DFT results

Li3B2O4F (C2/c, #15) by GGA-PBEsol => crystallographic density Dx 2.41 g cm⁻³
rhombohedral boron carbide by r2SCAN+rVV10 => crystallographic density Dx 2.49 g cm⁻³, cohesive energy 6.63 eV/atom [experiment: density = 2.5 g/cm³ (bulk ceramic), cohesive energy = 3020 kJ/mol, or 6.26 eV per atom]
claudetite II (diarsenic trioxide) by r2SCAN+D4 => crystallographic density Dx 3.91 g cm⁻³, formation energy ΔEcp relative to the most competing phases 25 meV atom⁻¹ [experiment: density = 4020 kg/m³ (monoclinic (claudetite II))]
TcAgCs2Br6 (Fm-3m, #225) by r²SCAN => crystallographic density Dx 4.84 g cm⁻³, formation energy ΔEcp relative to the most competing phases 74 meV atom⁻¹, cohesive energy 3.01 eV/atom, density of states at the Fermi level 0.15 per eV per atom
LiCa2C3H (P4/mbm, #127) by GGA-PBE => crystallographic density Dx 2.36 g cm⁻³, formation energy ΔEcp relative to the most competing phases -119 meV atom⁻¹, cohesive energy 4.73 eV/atom
Sn2TiO4 (P21/c, #14) by r²SCAN => crystallographic density Dx 5.24 g cm⁻³, formation energy ΔEcp relative to the most competing phases 43 meV atom⁻¹, cohesive energy 5.41 eV/atom
RbTaS3 (P63mc) by r2SCAN+rVV10 => crystallographic density Dx 4.67 g cm⁻³, formation energy ΔEcp relative to the most competing phases 18 meV atom⁻¹, cohesive energy 4.99 eV/atom
AcAsTe (Pnma, #62) by r2SCAN+rVV10 => crystallographic density Dx 7.66 g cm⁻³, formation energy ΔEcp relative to the most competing phases -29 meV atom⁻¹, cohesive energy 4.64 eV/atom